First-principles data

Zn$_{2}$Hg$_{2}$CdTe$_{5}$ in I-4m2, No. 119 by PBEsol => elastic constant C44 23.64 GPa, Poisson's ratio (Hill average) 0.330, longitudinal speed of sound in a polycrystal 3.174 km/s, transverse speed of sound in a polycrystal 1.598 km/s, elastic Debye temperature 168.6 K
Ni8Ga2Sb in C2/m, (001) surface, 16.4 Å film by r²SCAN => density of states within about 0.2 eV of the Fermi level 0.856 states/eV per atom
Cd$_{2}$GeTe$_{4}$ in I-42m, No. 121 by HSE06 => computed band gap 1.94 eV
MnSr$_{2}$O$_{3}$F in P4/nmm, No. 129 by HSE12s (remark: not the ground state; doubtful) => computed band gap 1.82 eV
BiRu$_{2}$O$_{6}$(11-20) surface in P-31m, No. 162, 7.8 Å film by PBEsol => computed band gap 0.00 eV
Al$_{3}$CuCo$_{2}$(101) surface in P4/mmm, No. 123, 5.4 Å film by PBEsol+SOC => net magnetic moment 0.15 μB per atom
Pd$_{4}$MgCa$_{2}$Sb$_{3}$ in P-4m2, No. 115, neutral point defect Mg$_\text{Pd}$ (site 2 of 3), 30-atom cell by GAM => density of states within about 0.4 eV of the Fermi level 0.435 states/eV per atom
Mg2Ga3AlO8 in C2/m, neutral Mg vacancy, 28-atom cell by r²SCAN => net spin moment of the cell 2 μB, largest spin moment on one atom 0.402 μB
fergusonite lutetium niobate by r²SCAN => computed widest gap near the Fermi level 3.990 eV, computed gap between filled and empty levels 3.990 eV
Mo$_{2}$Ge$_{3}$ in C2/m, No. 12, neutral point defect Mo$_\text{i}$, 30-atom cell, Mo-rich by MACE-MPA-0 (machine-learned potential) => formation energy 0.77 eV
AlCuPtIr in F-43m, No. 216, point defect Au$_\text{Pt}$, 1 in 8 by HSE03 => density of states within about 0.4 eV of the Fermi level 0.244 states/eV per atom
FeRuCaSi$_{2}$ in I-4m2, No. 119 by HSE06 => density of states within about 0.4 eV of the Fermi level 0.331 states/eV per atom
C in Fd-3m, (111) surface, 10.3 Å film, hydrogen-capped by r²SCAN => electron affinity 0.41 eV
B2 ruthenium monosilicide by r²SCAN => density of states within about 0.4 eV of the Fermi level 0.135 states/eV per atom
IrRh3P8 in P1 by PBEsol => median energy of the optical transitions 3.416 eV, energy of mixing from RhP2 and IrP2 in the P21/c structure -0.462 meV/atom
InGaBi2 in I-42d by r²SCAN => density of states within about 0.2 eV of the Fermi level 0.046 states/eV per atom
InAuSb in F-43m, No. 216, neutral point defect In$_\text{Au}$, 48-atom cell, from the pure elements by OFR2 (remark: doubtful: it includes the strain energy of another functional's geometry) => formation energy 0.53 eV
Co2Ag2Cu in C2/m, (001) surface, 16.6 Å film by EAM (force field) => surface energy 1.25 J/m²
In$_{3}$Ir$_{2}$Ti$_{3}$ in P-62m, No. 189 by PET-MAD-S 1.6 (machine-learned potential) => volume 17.7 Å³ per atom
half-Heusler PtTiGe, point defect Ni$_\text{Ti}$, 1 in 8 by r²SCAN => net spin moment of the cell 2 μB, largest spin moment on one atom 1.173 μB
SnPdAg$_{2}$F$_{8}$(110) surface in P-1, No. 2, 3.7 Å film by SevenNet-0 (machine-learned potential) (remark: doubtful) => surface energy 0.09 J/m²
Al$_{3}$NiCa$_{3}$Si$_{2}$ in P-62m, No. 189 by HSE06 => computed band gap 0.00 eV
B$_{4}$AlSb$_{2}$PAs$_{2}$ in Imm2, No. 44 by r²SCAN => volume 16.8 Å³ per atom
Y6ZrO12 in R-3, neutral Y vacancy, 38-atom cell, from the pure elements by MACE-MPA-0 (machine-learned potential) => formation energy 10.68 eV
CuNi$_{3}$Ca$_{2}$Si$_{2}$(11-20) surface in P3m1, No. 156, 9.9 Å film by PBEsol => surface energy 1.56 J/m²
InSbTe$_{3}$ in Pnma, No. 62, nanosheet, 2 layers by HISS => ionization potential 5.47 eV
Ir$_{2}$Mg in P6$_{3}$/mmc, No. 194, neutral point defect V$_\text{Ir}$ (12-fold site), 36-atom cell by r2SCAN+D3(BJ)-ATM => density of states within about 0.4 eV of the Fermi level 0.653 states/eV per atom
Ti2VGe6 in C222 by TASK => density of states within about 0.2 eV of the Fermi level 0.348 states/eV per atom
La2Ni4GeP3 in Cmm2, Sb substituting for P (site 3 of 3), 1 in 9 by LDA (remark: doubtful: it includes the strain energy of another functional's geometry) => substitution energy 1.01 eV
Ga$_{3}$In$_{2}$P$_{4}$As in Cm, No. 8 by PBEsol => bulk modulus 74 GPa
calcium tungsten oxide (CaWO$_{4}$) in I4$_{1}$/amd, No. 141, (100)-oriented surface, 3.7 Å film by r2SCAN+rVV10 => electron affinity 2.61 eV
BaGa4O7 in Pmn21 by PBEsol => bulk modulus 34 GPa